First-principles data

an α-In2Se3-type monolayer of Ga2S3, at +1% biaxial strain, in a form with sixfold metals and the middle anion moved along a lattice vector, on the polar form's lattice by r²SCAN+rVV10 (remark: not checked against measurements) => energy relative to the polar phase 72.98 meV per 5-atom cell
In2S3 monolayer (α-In2Se3 prototype), at -4% biaxial strain, in a form that is polar, but stacked as AbBaC, on the polar form's lattice by r2SCAN meta-GGA (remark: not checked against measurements) => energy relative to the polar phase 8.94 meV per 5-atom cell